Computed values

Compound; Symmetry; Case; Functional; Remark; Result
bare ruthenium (0001) substrate; -; "band of the antisymmetric deformation of CH3 bonded to N (the lower in wavenumber of 2 such; 2 modes per cell) at the reacting site before the step NMe2* + H* → HNMe2 (earlier: HNMe2 dissociates at a bond to H), supercell cross-section 1.0 nm²"; DFT (PBEsol); such values missed their lab check in r2SCAN+rVV10; harmonic vibrational frequency (intensity-weighted average) 1289 cm-1
gas-phase dissociative ionization e⁻ + TiCpBr → TiCp + Br⁺ + 2 e⁻; -; -; CCSD(T)//ωB97X-D3(BJ); "not checked against measurements; a ground state's spin is unsure"; Eth (thermochemical, 0 K) 16.56 eV
the reaction Zn(C2H5)(acac)* → Zn(C2H5)* + acac* on Rh(111); -; acac: acetylacetonate; optB88-vdW//rev-vdW-DF2; this method puts whole depositions too far uphill; energy change of the surface reaction, each species adsorbed on its own 0.05 eV
TaSi2; P6222; Ge migration by the vacancy mechanism, on Si's site, paired with a vacancy of Si; RPBE on r²SCAN geometries; "not checked against measurements; activation energies built on it missed their lab check"; "migration barrier within the (001) plane 0.85 eV; upper-bound activation energy for migration in three dimensions 0.88 eV; highest saddle-point energy for solute jumps, relative to the most stable solute–vacancy pair 0.47 eV"
isolated neutral Mn–Kr atom pair; -; zero of energy at infinitely separated atoms, lowest electronic state obtained; scalar-relativistic Hartree-Fock; not checked against measurements; "energy relative to the separated atoms at R = 0.25 Å 9380.4 eV; energy relative to the separated atoms at R = 0.3 Å 6179.6 eV; energy relative to the separated atoms at R = 0.35 Å 4195.2 eV; energy relative to the separated atoms at R = 0.4 Å 2859.0 eV; energy relative to the separated atoms at R = 0.45 Å 2021.9 eV; energy relative to the separated atoms at R = 0.5 Å 1482.3 eV"
the gas-phase dissociative electron attachment e⁻ + WBr3 → WBr2⁻ + Br; -; -; ωB97M-V//ωB97X-D3(BJ); "not checked against measurements; a ground state's spin is unsure"; Eth (thermochemical, 0 K) 1.72 eV
Y-doped polar orthorhombic ZrO2 (Pca2₁) with Y on 6.25% of cation sites and charge-compensating vacancies on 1.56% of O sites; -; fully relaxed, one Zr30Y2O63 special quasirandom structure (SQS), single-domain, x_1 along the long axis and x_3 along P, with P referenced to fluorite; DFT (PBEsol); not checked against measurements; "piezoelectric stress coefficient e33 -1.39 C m⁻²; piezoelectric stress coefficient e31 -1.14 C m⁻²; piezoelectric stress coefficient e32 -1.65 C m⁻²; piezoelectric stress coefficient e15 -0.18 C m⁻²; piezoelectric stress coefficient e24 0.75 C m⁻²"
bare α-Al2O3(0001); -; C atom (bonded to H, O and 2 C) of intact adsorbed iPrOH, coverage 0.73 per nm²; r²SCAN ΔSCF on r²SCAN+rVV10 geometries; -; C 1s BE (vs. E_vac of the adsorbate-free surface, one-point calibration to experiment) 292.78 eV
zinc-blende-type GaN alloyed with Er at a cation fraction of 4.17%; -; σ = 0, single SQS configuration, Ga46Er2N48; r²SCAN+rVV10; not checked against measurements; a-axis lattice constant 4.518 Å
W(110) (clean surface); -; "reaction HfCp(NMe2)3 → C11H22HfN3* + H* (by C-H scission; HfCp(NMe2)3 = (cyclopentadienyl)tris(dimethylamido)hafnium) at a full inhibitor layer of trimethylamine (bound by NMe3 → C3H8N* + ½ H2; 3.4 per nm²), less one molecule per cell,, simulation cell cross-section 1.48 nm²"; optB88-vdW//r²SCAN+rVV10; not checked against measurements; "ΔETS (vs. separated reactants) -0.14 eV; surface reaction barrier starting from the adsorbed state 1.08 eV; shift of the transition-state energy by the inhibitor, inhibited less uninhibited surface, each at its best site 2.38 eV; reaction energy from the separated reactants to the adsorbed products -0.80 eV"
c-Si; -; defect pair of a substitutional Zn impurity and a substitutional Zn impurity (Zn_Si–Zn_Si), charge -1, spin 1/2, about C2h symmetry, nucleus: Zn with 3 Si at 2.33 to 2.38 Å and 1 Zn at 2.87 Å, part of the defect, 2.38 Å from the atom with the most spin, mean of 2 alike; DD-PBE0 on HSE06 geometries; "probably depends on the cell's size; the isotropic part lacks core polarization"; "isotropic part of the zinc-67 hyperfine coupling -10.8 MHz; ⁶⁷Zn dipolar hyperfine coupling T (A∥ = a_iso + 2T) 5.48 MHz"
an SnS-type monolayer of SnTe; -; in a form with no polar shift, on the polar form's lattice; HSE06 on r²SCAN+rVV10 geometries; not checked against measurements; energy difference ΔE relative to the polar phase 18.29 meV per 4-atom cell
bare Cu(111) slab; -; "F atom (bonded to Ge, and to Cu of the surface; F-Ge 1.97 Å, F-surface Cu 2.01 Å; one of 2 alike) of intact adsorbed GeF4, coverage = 1.14/nm2"; RPBE ΔSCF on r²SCAN+rVV10 geometries; "not checked against measurements; at best metastable, as a reacted form is lower"; F 1s BE shift (after adding the work function of the surface without adsorbates, reference: F attached to Ge in GeF4 vapor) -6.08 eV
asymmetric 21.8° grain boundary (1 -5 3)/(1 -17 5) (Σ21) in CsCl-type IrAl; -; -; PBEsol + SOC + Landauer transport; "the same calculation in r2SCAN missed its lab check on pure metals' clean boundaries; may not be converged"; "area-normalized resistance 6.74 fΩ m²; mean probability of electron backscattering into the (1 -5 3) grain for incidence from that grain 67.3 %; mean probability of electron backscattering into the (1 -17 5) grain for incidence from that grain 68.0 %; Landauer conductance per unit cross-sectional area 0.1004 ×10¹⁵ S/m²"
the gas-phase dissociative ionization e⁻ + TaO2 → TaO⁺ + O + 2 e⁻; -; -; ωB97M-V//ωB97X-D3(BJ); not checked against measurements; Eth (thermochemical, 0 K) 14.58 eV
subsurface interstitial H under the Ir(111) surface; -; 1.7 H atoms/nm², most stable site up to 2.15 Å deep; RPBE on rescaled rev-vdW-DF2 geometries; the same calculation in rev-vdW-DF2 missed its lab check on pure metals; "ΔE_abs for ½ H2(g) → H(abs) (exothermic negative) 1.22 eV; ΔE relative to on-surface H 1.58 eV"
isolated neutral I–Au atom pair; -; lowest-energy state found, ratio of the interatomic potential to the unscreened nuclear repulsion; scalar-relativistic r²SCAN; not checked against measurements; "screening function of the repulsive pair potential at 0.4 Å 0.0591; screening function of the repulsive pair potential at 0.45 Å 0.0465; screening function of the repulsive pair potential at 0.5 Å 0.0374; screening function of the repulsive pair potential at 0.6 Å 0.0252; screening function of the repulsive pair potential at 0.7 Å 0.0170; screening function of the repulsive pair potential at 0.8 Å 0.0117"
transition state for the gas-phase reaction of Si(OCH3)3(CH2CH2CH3) with Si(OH)(OSiH3)3 to give Si(OCH3)2(CH2CH2CH3)(OSi(OSiH3)3) and CH3OH; -; "singlet path; second reactant: a molecular model of a lone silanol; surface modeled: silica"; ωB97X-D3(BJ); -; "absolute frequency of the imaginary mode 858 cm-1; Hirshfeld partial charge summed over the first reactant's atoms 0.14 e"
bare anatase TiO2(101); -; "C atom (in C3H9Si; bonded to 3 H and Si; one of 3 alike) of reacted SiMe3Cl (split into C3H9Si (on O) and Cl (on Ti)), coverage 0.86 per nm²"; PBEsol ΔSCF on r²SCAN+rVV10 geometries; "not checked against measurements; other products may be lower"; C 1s CLS (ref.: C bonded to 3 H and 1 Si in gas-phase TMSCl) -0.87 eV
the aqueous conversion of [Y(OH)2(H2O)5]⁺ (capped octahedral, singlet) to [Y(OH)2(H2O)4]⁺ (octahedral, singlet); -; balanced by liquid water; PBE0-D3(BJ)/SMD//B3LYP-D4 with no outer waters; not checked against measurements; standard-state Gibbs free energy change (25 °C) -0.3 kJ mol⁻¹
Σ59 (7-13)[11-2] symmetric tilt grain boundary in rock-salt ZrN; -; -; DFT (PBEsol); not checked against measurements; work of separation per unit area 2.30 J/m^2
wurtzite GaN; -; Cu at the Ga position (Cu_Ga), net magnetization 1 μB (q = -1), 0 μB (q = -2); DD-r²SCAN; -; "charge-state transition level (2-/-) referenced to the VBM 3.24 eV; charge-state transition level (2-/-) under the CBM 0.45 eV"
Y-doped polar orthorhombic ZrO2 (Pca2₁) with Y on 18.8% of cation sites and charge-compensating vacancies on 4.69% of O sites; -; fully relaxed, one Zr26Y6O61 special quasirandom structure (SQS), single-domain, x_1 along the long axis and x_3 along P, with P referenced to fluorite; DFT (PBEsol); "not checked against measurements; the polar phase is strongly distorted; a more distorted form of the stress-free polar phase is lower"; "piezoelectric charge coefficient (d33) -0.6 pm/V; piezoelectric charge coefficient (d31) 5.0 pm/V; piezoelectric charge coefficient (d32) -1.6 pm/V; piezoelectric charge coefficient (d15) 5.3 pm/V; piezoelectric charge coefficient (d24) 15.2 pm/V; d33,f with in-plane substrate clamping, along c 0.07 pm/V"
TiN(111) with a mixed O/OH termination (O:OH = 2:1) filling all sites of the next N layer; -; "surface O atom (bonded to 3 Ti; accepting an H bond from N; 0.1 Å below the adsorbate-free surface's top heavy atom) beside reacted SiMe2(NMe2)2 (turned into C6H19N2Si (with H from the slab, with no bond to the surface)), coverage = 1.08/nm2"; r²SCAN ΔSCF on r²SCAN+rVV10 geometries; "its lab check passed, but had no case like this; an idealized termination; other products may be lower; the hole is probably overscreened in this small cell"; BE(O 1s) relative to the Fermi edge with single-line experimental calibration 530.45 eV
V single atom on pristine 1T-phase TiS2 monolayer, free-standing; -; as adsorbed, periodic sheet model with 48 atoms; r²SCAN+rVV10; -; work function of the atom-bearing side 5.05 eV
SiCl3OC(CH3)(CHC(CH3)(O))(ads) → SiCl2OC(CH3)(CHC(CH3)(O))(ads) + Cl(ads) on CoSi2(111) (Si-terminated); -; -; harmonic transition-state theory on RPBE//rev-vdW-DF2; "a lower, chelated state may have been missed; the reactant is unbound in this method, so this means little"; "log10 of the forward rate constant in s⁻¹ at 200 °C -1.4; log10 of the forward rate constant in s⁻¹ at 300 °C 1.1; log10 of the forward rate constant in s⁻¹ at 400 °C 2.8"
amorphous InGaZnO4; -; "O atom (neighbours Ga at 1.88 Å (which has 4 O), Zn at 1.96 Å (4 O), In at 2.11 Å (5 O), In at 2.19 Å (5 O); 3.05 Å from the defect) at an O vacancy holding one H (charge +1; as H on metal; the missing O was bonded to 1 In, 1 Ga and 1 Zn; nearest metals Zn at 1.9 Å, Ga at 2.0 Å, In at 2.2 Å, Ga at 2.6 Å and Ga at 2.9 Å)"; DFT (r2SCAN); "not checked against measurements; a learned potential made the glass; without the cell's charged background, about 0.2 eV higher per unit of positive charge; with the core hole its sign may differ"; "initial-state O 1s core-level binding energy shift relative to the O average in the defect-free film -0.09 eV; O 1s BE shift (initial state only, same atom, defective minus pristine) 0.23 eV"
a-Ta2O5 with an OH site density of 4.7 sites/nm²; -; "H2O adsorbed on a full inhibitor layer of aniline (bound by aniline + OH* → C6H6N* + H2O; 3.9 per nm²), simulation cell cross-section 1.27 nm²"; transition-state theory on ωB97M-V//r²SCAN+rVV10; "r2SCAN+rVV10 missed its lab check on layers' densities and losses; one patch of a glass that a learned potential made; the slab has a lower form"; "Arrhenius desorption activation energy of the intact molecule at 250 °C 0.75 eV; lg(k_des/s⁻¹), molecular desorption, T = 150 °C 7.1; lg(k_des/s⁻¹), molecular desorption, T = 250 °C 8.8; lg(k_des/s⁻¹), molecular desorption, T = 350 °C 10.0; lg(k_des/s⁻¹), molecular desorption, T = 450 °C 10.8"
F on O's site in amorphous In-Ga-Zn oxide (In:Ga:Zn = 5:1:3); -; at an O site originally bonded to Ga at 1.92 Å, Zn at 2.14 Å, In at 2.26 Å, In at 2.28 Å; DD-PBE0; "a learned potential made the glass; not checked against measurements; one site in one model"; charge-state transition level (-/+) under the CBM -0.43 eV
freestanding (101)-oriented tetragonal HfO2 (P42/nmc) thin film with a thickness of 5 cation layers; -; indexed in a 3.6 × 3.6 × 5.2 Å basis, double-sided HCl adsorption, 1 per side per 45 Å² cell; r²SCAN+rVV10; not checked against measurements; "⟨q_Bader⟩ of cations in cation layer 1 (surface layer = 1, average of both faces) 2.65 e; ⟨q_Bader⟩ of cations in cation layer 2 (surface layer = 1, average of both faces) 2.68 e; ⟨q_Bader⟩ of cations in cation layer 3 (surface layer = 1, average of both faces) 2.68 e"
acetic acid adsorbed on bare RuAl(110); -; coverage 1.00 per nm², intact; r²SCAN+rVV10; -; "adsorbate net charge from Bader analysis -0.75 e; change in surface work function due to the adsorbate -0.70 eV"
gaseous TeCl(OiPr); -; name: chloro(isopropoxo)tellurium; PBE0-D3(BJ)//ωB97X-D3(BJ); "not checked against measurements; the ion is at best metastable"; first adiabatic ionization energy 8.03 eV